GGA-PBEsol gives Sb substituting for Ti in CaTi2O4 [Cmcm] (1 in 12) (remark: doubtful: two programs disagree under PBEsol) a ΔE_sub of 6.27 eV. MS0 gives neutral V_I (site 2 of 2) in Na2LaTlI6 [R3] (supercell size: 30 atoms, reference: pure elements) (remark: doubtful: it includes the strain energy of another functional's geometry) an E_f of 3.16 eV. r²SCAN gives Ta_Zn (site 2 of 8) in zinc sulfide [P3m1] (1/24 substitution) an a of 3.823 Å, a unit-cell edge length c of 24.97 Å, an average of the 4 shortest interatomic distances from the doping site of 2.433 Å and a per-atom volume change ΔV/V0 of 0.914 %. SCAN predicts that P_Ge (next to 3 Si and 1 Sn) in SnSi5Ge6 [P2] (1/12 substitution) (remark: doubtful: it includes the strain energy of another functional's geometry) has a ΔE_sub of 0.39 eV. MS1 predicts that the (110) facet of MgYAuAg [F-43m] (9.7 Å thin film) (remark: doubtful) has an electronic density of states near the Fermi level (within about 0.2 eV) of 0.682 states/eV per atom. r²SCAN gives the (100) facet of Au3In5Sn [Imm2] (9.2 Å thin film) a computed electronic band gap of 0.00 eV. HSE gives the (001) surface of Ca3Ag2F8 [P2/m] (9.6 Å film) a computed electronic band gap of 4.48 eV. r²SCAN predicts that the (10-11) facet of PdCu2Sn4 [R-3m] (11.0 Å thin film) has a mean nearest-neighbor separation of 2.656 Å, a film thickness (nucleus to nucleus) of 9.547 Å and a minimum atomic pair distance r_min of 2.588 Å. BEEF-vdW predicts that Cu3AgBi2O6 [P21/c] has a computed electronic band gap of 0.00 eV. GGA-PBEsol gives Nb6Ta3Mo2Ti [Immm] an electronic density of states near the Fermi level (within about 0.4 eV) of 1.215 states/eV per atom and an energy of mixing ΔE_mix (reference states: Nb6Mo5Ti and Nb6Ta5Ti, both in space group Immm) of 5.807 meV atom⁻¹. GGA-PBEsol gives Zr8N3O2 [C2/m] a lowest optical phonon frequency at Γ (imaginary shown as negative) of 125.3 1/cm. GGA-PBEsol predicts that the (100) surface of Y4SiSe3 [I4/mmm] (11.4 Å film) has a computed electronic band gap of 0.00 eV. optB88-vdW gives Hg_Ag in MgSc4AgZn2 [R-3m] (25% Hg substitution) an electronic density of states near the Fermi level (within about 0.4 eV) of 0.972 states/eV per atom. r²SCAN predicts that the (11-20) surface of GdPtP [P-6m2] (8.2 Å film) has an electronic density of states near the Fermi level (within about 0.2 eV) of 0.296 states/eV per atom, a spin polarization near EF of 14.80 % and a maximum local spin moment of 6.815 μB. r2SCAN+D3(BJ) predicts that the (001) facet of calcium nitride hydride [Fd-3m] (12.5 Å thin film) has an IP of 3.06 eV. vdW-DF-cx predicts that a (10-10)-oriented film of RhIn2 (thickness: approx. 13 Å) has a work function Φ of 4.32 eV. r²SCAN gives the (100) facet of NiAg2Cu4 [I4mm] (4.1 Å thin film) a net magnetic moment μ of 0.10 μ_B/atom. r²SCAN predicts that Bi_Se (site 1 of 4) in Zn3Se2Te [P3m1] (1/16 substitution) has an a of 4.120 Å, a unit-cell edge length c of 20.41 Å, an average of the 4 shortest interatomic distances from the doping site of 2.652 Å and a per-atom volume change ΔV/V0 of 1.336 %. HSE predicts that neutral V_Se (site 1 of 4) in a sheet of Hf3TaSe8 (36 atoms/cell) has an electronic density of states near the Fermi level (within about 0.4 eV) of 0.199 states/eV per atom. mBEEF gives Hf2TiTaS2Te5Se [Pm] (remark: doubtful: it includes the strain energy of another functional's geometry) an energy of mixing ΔE_mix (reference states: Hf3TaS2Te5Se and Ti3TaS2Te5Se, both in space group Pm) of -7.720 meV atom⁻¹. MS-PBEl predicts that CsScCdCl6 [P312] (remark: doubtful) has a hole effective mass mh* harmonically averaged over directions of 8.550 m₀. r2SCAN+D4 predicts that ZnBiInS4 [Imma] has a computed maximum bandgap in the neighbourhood of the Fermi energy of 0.826 eV and a computed E_LUMO − E_HOMO of 0.826 eV. r2SCAN+SOC gives the (001) facet of ScZr4N4 [I4/m] (9.1 Å thin film) a work function Φ of 2.59 eV. PET-OMat-S (machine-learned potential) gives the (010) surface of CdZn4S2Te3 [Cm] (6.2 Å film) a surface formation energy of 0.26 J m-2.